iridium interstitial in amorphous GeS2, charge -1, Fermi level at the gap centre, ⟨lowest-energy site⟩ averaged over the simulation cells by DD-PBE0 on r²SCAN geometries (remark: not checked against measurements; a learned potential made the glass; the guest binds to a flaw of the glass in some cells) → E_sol vs. isolated Ir atom -6.85 eV
H2 on Si-terminated IrSi(011) (cell axes b < a < c) pre-covered with 7.6 Si/nm², surface cell area 1.57 nm² by r²SCAN+rVV10//rev-vdW-DF2 (remark: the same calculation in rev-vdW-DF2 missed its lab check on clean surfaces) → binding energy to the surface (negative if bound) -0.08 eV, change in adsorption energy relative to the clean surface (positive = weaker binding) -0.01 eV
gaseous CdBr2, name: cadmium dibromide by r²SCAN-D4//ωB97X-D3(BJ) (remark: not checked against measurements; this method's vertical and adiabatic electronic energies are in an impossible order, so at least one is poor) → AIE 10.08 eV
amorphous Si44O66 cell representing SiOₓ at x = 1.5, reaction Si-O + H2 → Si-H + H-O of one molecule with one Si-O bond, attack at the Si of one SiO4 unit, 1.6 Å bond taken as typical, leaving O shared by 2 Si with a bridging angle of 156° by rev-vdW-DF2 on r²SCAN+rVV10 geometries (remark: the same calculation in r2SCAN+rVV10 missed its lab check on reaction energies; the glass is a bond-switching model; the attacked bond doesn't fully break) → reaction energy ΔE referenced to the isolated molecule and the bare glass, negative if favorable 1.55 eV
wurtzite ZnO, S_O, charge +1, spin 1/2, about C1 symmetry, nucleus: O with 4 Zn at 1.94 to 1.99 Å, 3.28 Å from the atom with the most spin by HSE06 (remark: this charge is never the stable one; not fully relaxed; probably depends on the cell's size; sensitive to the k-mesh) → a_iso(¹⁷O) -3.20 MHz, electron–nuclear dipolar coupling constant T for ¹⁷O (A∥ = A_iso + 2T) -6.57 MHz, net spin within the atom's Voronoi cell 0.036 electrons, s contribution to the site's PAW-sphere spin magnetisation 0.001 electrons, PAW-sphere p spin population of the atom 0.034 electrons
third transition state for Si–N bond cleavage in SiF3-NHSi(CH3)3 (SiCN cluster model) by HF in water, 3 further explicit waters, etchant at 1 mol/L, associative path; at this point: Si-O forms by ωB97M-V/SMD//B3LYP-D4 → Wiberg bond order between the central Si and the leaving N 0.56, q_IAO(central Si) 2.03 e, IAO charge q(N) of the leaving atom -0.94 e, Wiberg bond index of the forming Si–O bond 0.05
amorphous InGaZnO4 with 6.9 OH per nm², surface Ga atom (bonded to 4 O, and to N of the adsorbate; 1.0 Å below the adsorbate-free surface's top heavy atom) beside the adsorbed product of the step O-Hf(NMe2)3* + H2O → O-Hf(NMe2)2(OH)* + HNMe2 (earlier: Hf(NMe2)4 binds at O-H and loses NMe2 as HNMe2), coverage 0.86 per nm² by r²SCAN ΔSCF on r²SCAN+rVV10 geometries (remark: its lab check passed, but had no case like this; one small patch, and a learned potential made the glass; the surface is metastable, as it has a lower form; the product may have lower forms) → ΔEB(Ga 2p3/2) relative to the substrate line 0.10 eV, Ga 2p3/2 CLS in the initial-state approximation, relative to the substrate peak -0.12 eV, final-state component of the Ga 2p3/2 CLS (referenced to the substrate line) 0.22 eV
(2×1)-reconstructed Ge(100) surface with each dimer capped by one OH and one H and all OH on the same side of the row, band of the bend of OH bonded to Ge (4 modes per cell) at the reacting site before the step O-H* + HfCl4 → O-HfCl3* + HCl, cell area 1.3 nm² by r²SCAN+rVV10 (remark: not checked against measurements) → IR intensity per cell with the field normal to the surface 140 km/mol